{"formula": "BaZrO₃(100) (Pm-3m) grown on UO₃(100) (Pm-3m)", "xc": "r²SCAN+rVV10", "work of separation [J m⁻²]": 1.52, "shortest interfacial contact distance [Å]": 2.18, "interface dipole [eV]": -3.62}
{"formula": "a-Sc₂Si₂O₇/GaN", "xc": "r²SCAN", "remark": "a learned potential made the glass", "mass density of the insulator [g/cm^3]": 2.70, "gate dielectric optical permittivity ε_opt": 2.81}
{"formula": "LiB₁₃C₂", "sg": "Imma, #74", "xc": "rev-vdW-DF2", "average volume per atom [A^3/atom]": 7.7}
{"formula": "F-43m InAs(111)A on R-3 ZnGeO3(0001)", "xc": "r²SCAN+rVV10 with HSE06 band edges", "valence band lineup (InAs measured from ZnGeO₃) [eV]": 3.34, "conduction band lineup (InAs measured from ZnGeO₃) [eV]": -0.832}
{"formula": "junction between BaSnO₃ and BaZrO₃ on a (001) LaYO₃ substrate", "xc": "a dielectric-dependent hybrid + spin-orbit coupling", "valence band lineup (BaSnO₃ measured from BaZrO₃) [eV]": -0.0705, "calculated band gap E_g of BaSnO₃ [eV]": 2.45, "calculated band gap E_g of BaZrO₃ [eV]": 5.10}
{"formula": "Re₃Hf gate on a-Al₂O₃", "xc": "r²SCAN with HSE06 band edges", "remark": "a learned potential made the glass; doubtful", "Schottky barrier to the valence band [eV]": 4.42}
{"formula": "KCl(100) (Fm-3m) grown on Tl₂O(0001) (R-3m)", "xc": "r²SCAN+rVV10", "work of separation [J m⁻²]": 0.230, "shortest interfacial contact distance [Å]": 3.74, "interface dipole [eV]": -0.421}
{"formula": "Ti₆Sn₂O", "sg": "P-3m1, #164", "xc": "r²SCAN", "shear modulus G [GPa]": 34, "Young's modulus (Y) [GPa]": 95}